First-principles data

We ran r²SCAN on LiLa2OsO6 (lithium lanthanum osmium oxide) [P21/c, No. 14] and found that its field gradient Vzz (Os) is -1.67 ×10²¹ V/m², its field gradient's asymmetry (Os) is 0.50, its quadrupole coupling size (Os) is 34.7 MHz and its highest NQR line (Os) is 18.1 MHz. We ran r²SCAN on Co4RhIr intermetallic [Immm, No. 71] and found that its field gradient Vzz (Ir) is -4.21 ×10²¹ V/m², its field gradient's asymmetry (Ir) is 0.09, its quadrupole coupling size (Ir) is 83.0 MHz and its highest NQR line (Ir) is 41.6 MHz.